the reaction Co(iPr-amd)* → Co(CH3CH(CH3)NC(CH2)NCH(CH3)CH3)* + H* on Si-terminated CoSi2(111), iPr-amd: N,N'-diisopropylacetamidinate by optB88-vdW//rev-vdW-DF2 (remark: this method puts whole depositions too far uphill) → reaction energy for separately adsorbed reactants and products 0.90 eV
the aqueous cleavage of the Si-Si bond of Si(OH)2F-SiH3 (a cluster model of silicon) by OH⁻, 3 further explicit waters, etchant at 1 mol/L, associative path by PBE0-D3(BJ)/SMD//B3LYP-D4 (remark: this method missed its lab check) → ΔG‡(25 °C, largest rise from reactants or any earlier minimum) 51.3 kJ/mol, lg(k/s⁻¹) per bond from Eyring theory at 25 °C and c(etchant) = 1 mol/L 3.8
gas-phase fragmentation of the MoOCl(NH2)⁻ anion to MoCl(NH2)⁻ and atomic oxygen by ωB97M-V//ωB97X-D3(BJ) (remark: not checked against measurements; a ground state's spin is unsure) → energy of dissociation at 0 K 6.86 eV
gas-phase ligand-exchange reaction TiBr4 + SiH2Cl2 → TiHBr3 + SiHBrCl2 by transition-state theory with Eckart tunneling on ωB97M-V//ωB97X-D3(BJ) (remark: not checked against measurements; part of the path wasn't followed, so the barrier may be higher) → log10 of the per-collision reaction probability at 100 °C in the high-pressure limit -21.1, log10 of the per-collision reaction probability at 200 °C in the high-pressure limit -17.7, log10 of the per-collision reaction probability at 300 °C in the high-pressure limit -15.6, log10 of the per-collision reaction probability at 400 °C in the high-pressure limit -14.0
CsCl-type RuAl(110) / about 5 Å of melt-quenched TiN / CsCl-type RuAl(110) junction, minimum-energy sample out of 3 small ones, bottom layer first, close-packed directions ∥ by r²SCAN + Landauer transport (remark: this method missed its lab check on sharp joins of pure metals; a learned potential made the glass; the film has reacted with the leads) → area-specific resistance 5.36 fΩ m², R̄ 87.9 %, G/A (Landauer) 0.1642 ×10¹⁵ S/m²
clean W(110) surface, bis(tert-butylimido)bis(dimethylamido)molybdenum adsorbed on a full inhibitor layer of trimethoxy(propyl)silane (bound by Si(nPr)(OMe)3 → SiC5H13O2* + CH2O* + ½ H2; 2.0 per nm²), less one molecule per cell,, 1.48 nm² of surface per supercell by transition-state theory on r²SCAN+rVV10 (remark: not checked against measurements; the reference layer relaxed to a lower form; with estimated vibrations) → activation energy for molecular desorption from the Arrhenius equation at 250 °C 2.03 eV, log10 of the prefactor of molecular desorption in s⁻¹ at 250 °C 23.5, 150 °C rate constant for desorption as the intact molecule, as log10(k/s⁻¹) -0.7, 250 °C rate constant for desorption as the intact molecule, as log10(k/s⁻¹) 3.9, 350 °C rate constant for desorption as the intact molecule, as log10(k/s⁻¹) 7.1
the gas-phase silylation HfCl4 + Si2H6 → Hf(SiH3)Cl3 + SiH3Cl by ωB97M-V//ωB97X-D3(BJ) → Eckart transmission coefficient for the highest-energy transition state at 100 °C 1, Eckart transmission coefficient for the highest-energy transition state at 200 °C 1, Eckart transmission coefficient for the highest-energy transition state at 300 °C 1, Eckart transmission coefficient for the highest-energy transition state at 400 °C 1
Ru 5-mer on Si(111) with a complete CH3 termination of one CH3 on every top Si atom, most stable cluster geometry obtained, surface reaction not included by r²SCAN+rVV10 (remark: this method missed its lab check; a much lower form may have been missed; rests on an intact structure that is metastable against reacting with the surface) → binding energy relative to separate adsorbed clusters of 3 and 2 atoms (positive if bound) 5.07 eV
SiI3OC(CH3)(CHC(CH3)(O))(ads) → acac(ads) + SiI3(ads) on CoSi(100) (Co/Si-terminated), acac: acetylacetonate by rev-vdW-DF2 (remark: this method missed its lab check; only an estimate, as no saddle converged; further bonds break past the saddle) → apparent activation barrier, referenced to the gas-phase reactant -2.16 eV
ruthenium [P6_3/mmc, no. 194], open step along [1-100] on the (0001) surface, unreconstructed monatomic steps, vicinal (1 1 -2 11) surface, terrace width 7.4 Å, averaged over the two alternating steps by LDA on rescaled PBEsol geometries (remark: the same calculation in r2SCAN+rVV10 missed its lab check) → formation energy per step-edge period 1275 meV, E_step per unit length 275.2 meV/Å
rhodium, Ga–vacancy pair moving on the Rh sublattice, path: the lowest for long-range travel by PBEsol (remark: this method missed its lab check) → ΔP_min, lowest principal value of the transition-state elastic dipole tensor less the orientational average of the ground-state one (P > 0 for expansion) -0.1 eV, ΔP2 (ΔP1 ≤ ΔP2 ≤ ΔP3), principal values of the saddle-point elastic dipole minus the orientation-averaged ground-state dipole, positive = expansive 0.1 eV, ΔP_max, largest principal elastic dipole of the transition state after subtracting the orientation-averaged ground-state dipole (positive for dilatation of the crystal) 11.5 eV
wurtzite GaN with Mg on 12.5% of the cation sites and compensating vacancies on 4.17% of the N sites, fully relaxed, single Ga42Mg6N46 SQS, single domain by PBEsol (remark: the same calculation in r2SCAN+rVV10 missed its lab check; the gap is narrow, which makes responses unsure) → d33 4.6 pm/V, d31 -2.2 pm/V, d15 -4.5 pm/V, piezoelectric strain coefficient d33,f of a laterally clamped film, along c 3.29 pm/V
(0001)-oriented wurtzite-phase ZnO, surface-hydroxylated to 5.6 bridging OH groups/nm², N atom (in C6H18HfN3; bonded to 2 C and Hf, and to Zn of the surface; one of 2 alike) of the adsorbed product of the step O-H* + Hf(NMe2)4 → O-Hf(NMe2)3* + HNMe2, θ = 0.92 nm⁻² by HSE06 ΔSCF on r²SCAN+rVV10 geometries (remark: not checked against measurements; the slab has an unscreened polarization field; the product may have lower forms) → N 1s binding energy shift relative to N bonded to 2 C and one Hf in gas-phase TDMAH -2.07 eV
perovskite BaTiO3, (001) film at +2% biaxial strain, space group Amm2, pseudocubic axes a ≤ b, single domain at 0 K and fixed strain by PBEsol (remark: the same calculation in r2SCAN+rVV10 missed its lab check; the cell is polar, so this may be a frozen ferroelectric's response) → minimum principal static relative permittivity 22.6, principal static dielectric constant ε2 (ε1 ≤ ε2 ≤ ε3) 37.6, largest principal component of the total (electronic + ionic) static dielectric tensor 137
HCOOH + Br → HCOO + HBr reaction with all species adsorbed on Mo(321) by harmonic transition-state theory on r²SCAN+rVV10//rev-vdW-DF2 (remark: the same calculation in rev-vdW-DF2 missed its lab check on barriers) → log10 of the forward rate constant in site⁻¹ s⁻¹ at 200 °C and unit coverages -2.8, log10 of the forward rate constant in site⁻¹ s⁻¹ at 300 °C and unit coverages 0.1, log10 of the forward rate constant in site⁻¹ s⁻¹ at 400 °C and unit coverages 2.2, log10 of the reverse rate coefficient in s⁻¹ per surface site at 300 °C, for unit coverages of the reacting species 11.6
layered hexagonal (held flat) AlN with Er on 4.17% of the cation sites, stress-free, one quasi-random Al46Er2N48 cell by PBEsol (remark: not checked against measurements) → energy relative to the wurtzite phase 183.0 meV per formula unit
gas-phase MoCl4 + AlH(CH3)2 ligand-exchange product complex before dissociation into MoHCl3 and Al(CH3)2Cl, in the S = 1 spin state by ωB97X-D3(BJ) → scissile Mo–Cl bond distance 2.52 angstrom, Mo-Cl Mayer bond order (bond broken by the reaction) 0.55, scissile Al–H bond distance 3.63 angstrom, Al-H Mayer bond order (bond broken by the reaction) 0.00, Mo-H internuclear distance for the bond formed in going from reactants to products 1.65 angstrom, Mayer bond order (MBO) of the Mo–H bond created during the reaction 0.98
OH-terminated a-MoO3 (4.1 OH/nm²) as a model for molybdenum native oxide, reaction O-H* + Hf(NMe2)4 → O-Hf(NMe2)3* + HNMe2 (Hf(NMe2)4 = tetrakis(dimethylamido)hafnium) at a full inhibitor layer of ethanol (bound by EtOH + OH* → C2H5O* + H2O; 3.4 per nm²), supercell area 1.46 nm², p_gas = 10 Pa by transition-state theory on HSE06-D3(BJ)//r²SCAN+rVV10 (remark: not checked against measurements; from a constrained structure, not a true saddle; its electronic state is in doubt; may be too low, as electrons probably enter the slab's coarsely sampled conduction band; one patch of a glass that a learned potential made; with estimated vibrations) → common logarithm of the forward reaction rate coefficient (per second, from the adsorbed state) at 250 °C 4.8
Cu3Al [Pmmn, no. 59], C at an interstitial site, with lattice parameters ordered a < b by LAK + defect scattering theory (remark: not checked against measurements) → average residual resistivity per at.% over crystal directions, dilute limit 12.1 μΩ cm per at.%
(21-30) 180° domain wall in wurtzite Ga0.500Sc0.500N, IDB* domain wall, kink-to-kink distance 2½ cells, step carried by the kinks already present, one random site decoration over 216 sites by r²SCAN+rVV10 → a_single-domain 3.388 angstrom, single-domain lattice parameter c 5.078 angstrom
the gas-phase ion-pair formation e⁻ + ZnEt(CF3) → Zn(CF3)⁻ + C2H5⁺ + e⁻ by B2GP-PLYP-D3(BJ)//ωB97X-D3(BJ) (remark: not checked against measurements) → thermodynamic energy threshold E_thr at 0 K 9.21 eV
aqueous oxidation of the Si-Si bond of SiH-Si across the dimer of a nine-atom cage cut from Si(100) and capped with H (a cluster model of silicon) by HO2⁻, extra explicit H2O: 3, etchant: 1 mol/L, reaction type: multistep oxidation by LC-ωPBE-D3(BJ)/SMD//B3LYP-D4 (remark: this method missed its lab check) → G(reactant complex) − G(separated reactants) at 25 °C 20.6 kJ/mol, free energy of the Si–O bond-forming transition state TS1 relative to the isolated reactants at 25 °C 38.3 kJ/mol, G_rel (intermediate, scissile bond intact, 25 °C, zero at separated reactants) 31.6 kJ/mol, G(TS2) − G(separated reactants) at 25 °C (TS2: Si–O formation, Si–Si and O–O cleavage) 69.0 kJ/mol, G_rel of the product complex (25 °C, reference: infinitely separated reactants) -470.6 kJ/mol
low quartz (silica), Mg substitutional on Si, total magnetic moment 1 μB for q = +1 and 0 μB for q = 0 by r2SCAN (remark: it has rearranged away from the named sites; the same atoms are lower as another defect; the spin is unsure; from an extrapolated curve; such barriers missed their lab check, and real ones can be far lower) → classical barrier for hole capture at charge state 0 (configuration-coordinate diagram) 0.03 eV, activation barrier for capture of a hole at charge 0, Marcus model 0.03 eV
product complex of the gas-phase ligand exchange ScCp3 + AlH3 → ScHCp2 + AlH2Cp, S = 0 by r²SCAN-D4//ωB97X-D3(BJ) (remark: not checked against measurements) → relative enthalpy ΔH at 298 K (isolated reactants taken as zero) -151.8 kJ/mol
Sn on Mo's site in free-standing monolayer 2H-MoS2 by rev-vdW-DF2 (remark: such values missed their lab check) → (+/0) donor level above the valence band 0.08 eV, (+/0) donor level below the conduction band 1.64 eV, ε(+1/0) − E_vac -6.08 eV, (0/-) acceptor level above the valence band 0.95 eV, (0/-) acceptor level below the conduction band 0.78 eV, ε(0/-1) − E_vac -5.21 eV
AlN:Mg,O (rock salt, Mg cation fraction 2.08%, O anion fraction 2.08%), stress-free, Al47MgN47O SQS supercell, one configuration by r²SCAN+rVV10 → average effective coordination number of Al 6.0, mean interatomic distance from Al to its bonded neighbors 2.017 angstrom, average effective coordination number of Mg 6.0, mean interatomic distance from Mg to its bonded neighbors 2.086 angstrom, average effective coordination number of N 6.0, mean interatomic distance from N to its bonded neighbors 2.018 angstrom
a-InGaZnO4 cooled at a rate of 270 × 10¹² K/s, Zn atom (bonded to 5 O; 3.87 Å from the defect) at an O vacancy holding one H (charge +1; as H on metal; the missing O was bonded to 2 In and 1 Ga; nearest metals Ga at 1.9 Å, In at 2.1 Å, In at 2.5 Å, Ga at 3.5 Å and In at 3.5 Å) by LAK on r²SCAN geometries (remark: such values missed their lab check; a learned potential made the glass) → C_Q (e²qQ/h) of ⁶⁷Zn 25.7 MHz
vacancy-compensated Sr-doped HfO2 (monoclinic, P21/c) with 3.12% Sr on cation sites and 1.56% vacancies on O sites, epitaxially strained to the (111) plane of the polar phase at -2% biaxial strain, in its own lowest-energy orientation, single Hf31SrO63 SQS by LDA (remark: not checked against measurements; the monoclinic phase is strongly distorted) → mean static relative permittivity at constant strain 22.6, low-frequency clamped dielectric constant normal to the film, long axis at about 55° and twofold axis at about 55° to the normal, normal within its acute angle 23.0, tr(ε∞)/3 4.94, minimum principal value of the static relative permittivity tensor at fixed strain 17.0, intermediate principal static κ at fixed strain 22.0, maximum principal value of the clamped static dielectric tensor (constant strain) 28.7
wurtzite GaN with B on 4.17% of the cation sites, stress-free, one quasi-random Ga46B2N48 cell by LDA (remark: the same calculation in r2SCAN+rVV10 missed its lab check) → ordinary component of the high-frequency dielectric tensor, E ⊥ c 5.64, electronic dielectric constant along [0001] 5.82
reaction Ni(CH2CHCH2)(Cp)* → Ni(Cp)* + CH2CHCH2* on Al/Ni-terminated NiAl(110) precovered with 12.8 Al per nm², slab area 0.94 × 10⁻¹⁴ cm² per cell by r²SCAN+rVV10//rev-vdW-DF2 (remark: the same calculation in rev-vdW-DF2 missed its lab check on clean surfaces' barriers; DFT didn't follow the whole path) → forward barrier Ea,fwd, referenced to the adsorbed reactant 0.52 eV, apparent activation barrier, referenced to the gas-phase reactant -0.26 eV
monoclinic hafnium oxide, Mo substitutional on Hf by r²SCAN with HSE06 band edges (remark: a charge may not be stable; a further charge may be stable) → lowest charge state that is stable -4 e
amorphous oxide of In and Zn in the atomic ratio 1:3, Zn atom (neighbours O at 1.87, 1.95 and 2.02 Å; H at 1.64 Å; nearest metal Zn at 2.75 Å; 1.64 Å from the defect) at an O vacancy holding one H (charge +1; as H on metal; the missing O was bonded to 4 Zn; nearest metals Zn at 1.7 Å, Zn at 2.0 Å, Zn at 2.4 Å, Zn at 2.6 Å and Zn at 3.4 Å) by LAK ΔSCF on r²SCAN geometries (remark: not checked against measurements; a learned potential made the glass; includes a lasting rearrangement of the glass; without the cell's charged background, about 0.2 eV higher per unit of positive charge) → ΔEB(Zn 2p) with respect to the pristine-film Zn average 0.02 eV